DFT results

Task: estimate the PET-MAD-S 1.6 (machine-learned potential) result for TiNbS4 in P2/m (remark: doubtful: it includes the strain energy of another functional's geometry).
Answer: energy relative to the composition-weighted average of TiS2 and NbS2 in their P-3m1 forms 4.288 meV atom⁻¹